clean TiN(100), C6H6 adsorbed, 1.16 nm² cell by r2SCAN+rVV10 => minimum interatomic distance between C of the adsorbed molecule and Ti of the substrate surface 3.13 angstrom, net Bader charge on the adsorbed molecule -0.06 e